Simulation summary

compound, symmetry, case, functional, remark, result
Cl1 Pr1 S1, P4/nmm, -, M06-SX, -, largest spin moment on one atom 1.908 μB
Cl1 Eu1 F1, P4/nmm, -, r²SCAN, -, largest spin moment on one atom 6.598 μB
Mg1 Mn1 O8 W2, P2, "SL with (m, n) = (1, 1)", r²SCAN, not the ground state, largest spin moment on one atom 4.252 μB
Cr1 Mn2 O8 W1, C2/m, "SL with (m, n) = (2, 2)", GGA-PBEsol, -, largest spin moment on one atom 4.094 μB
Nb1 Se4 V1, R3m, "SL with (m, n) = (1, 1)", HSE06+D3(BJ), -, largest spin moment on one atom 1.417 μB
Ag2AlFeCl6I2, P1, 1 + 1 superlattice, HSE, doubtful: it relaxed to a cell whose proportions differ from the given one's by over 8%, largest spin moment on one atom 3.965 μB
Li1 Sm1 Te2, R-3m, -, HSE, -, largest spin moment on one atom 5.021 μB
Cs1 Gd1 S2, R-3m, -, HSE, -, largest spin moment on one atom 7.015 μB
MnPtSe2S2, Cm, 1 + 1 superlattice, HSE, -, largest spin moment on one atom 3.686 μB
alpha-MnSe, Fm-3m, -, r²SCAN, not the ground state, largest spin moment on one atom 4.645 μB
Mn1 S1 Se1, P3m1, "SL with (m, n) = (1, 1)", HSEsol, -, largest spin moment on one atom 3.612 μB
Cl1 Cr1 S1, -, "free-standing 2D crystal, double layer, interlayer rotation 180°, Cl–Cl eclipsed across the interface", rVV10, -, largest spin moment on one atom 2.826 μB; binding energy of the two layers 0.311 J/m²
GdInO3, P3m1, 1 + 1 superlattice, HSE, -, largest spin moment on one atom 6.840 μB
Bi4 Cu1 Fe3 Te4, Pm, -, HISS, not the ground state, largest spin moment on one atom 3.382 μB